First-principles data

tetragonal BaTiN2 in P4/nmm, no. 129 was studied in HSE06, where its computed smallest valence-to-conduction band separation at the same k-point equals 1.99 eV and its computed E_gap with SO coupling equals 1.74 eV. Within r2SCAN, MgCu4Au in F-43m is found to have an interband part of Im ε(ω) at a photon energy of 3 eV of 9.0 and an interband part of Im ε(ω) at a photon energy of 5 eV of 2.8. rhombohedral Sc3Hf3NbN8 in R-3m, no. 166 was studied in r2SCAN, where its Bader volume averaged over Sc sites equals 9.0 Å3, its Bader volume averaged over Hf sites equals 10.8 Å3, its Bader volume averaged over Nb sites equals 9.5 Å3 and its Bader volume averaged over N sites equals 13.9 Å3. Within r2SCAN, tetragonal BaMg2PtIn in I4mm, no. 107 is found to have an interband part of Im ε(ω) at a photon energy of 3 eV of 6.6 and an interband part of Im ε(ω) at a photon energy of 5 eV of 4.4. Within r2SCAN, LaCoC2 in Cc is found to have a N_5d(E_F) of La in states/(eV·La atom) of 0.064, a N_4f(E_F) of La in states/(eV·La atom) of 0.012, a N_3d(E_F) of Co in states/(eV·Co atom) of 0.18 and a N_2p(E_F) of C in states/(eV·C atom) of 0.028. Within r2SCAN, monoclinic Ca4UN4 in C2/m, no. 12 is found to have a Bader volume averaged over Ca sites of 14.2 Å3, a Bader volume averaged over U sites of 16.6 Å3 and a Bader volume averaged over N sites of 17.6 Å3. monoclinic DyUSe4 in C2/m, no. 12 was studied in r²SCAN+rVV10 shifted to the HSE06 gap (remark: 4f levels left out), where its computed optical absorption onset relative to E_g equals 0.16 eV, its direct optical absorption onset E_onset at 10 μm⁻¹ equals 2.28 eV, its α_dir(589 nm) equals 4.9 per μm and its ideal PCE at 0.5 μm absorber thickness (direct transitions only) equals 23.5 %. rhombohedral LiSr3FeO6 in R-3c, no. 167 was studied in r²SCAN+U, where its Bader volume averaged over Li sites equals 3.3 Å3, its Bader volume averaged over Sr sites equals 15.9 Å3, its Bader volume averaged over Fe sites equals 6.3 Å3 and its Bader volume averaged over O sites equals 14.1 Å3.